Computed values

## low-density amorphous InGaZnO4 (5.24 g/cm³), O atom (bonded to 1 In, 1 Ga and 1 Zn; to 2 In, 1 Ga and 1 Zn without the defect; 3.74 Å from the defect) at interstitial H (charge -1; as H on metal; nearest metals In at 1.9 Å, In at 2.1 Å, Ga at 3.1 Å, Ga at 3.1 Å and Zn at 3.4 Å)
HSE06 on r2SCAN geometries results
remark: such values missed their lab check; a learned potential made the glass; usually not the lowest form at this charge
¹⁷O quadrupole coupling C_Q (eQV_zz/h): -2.85 MHz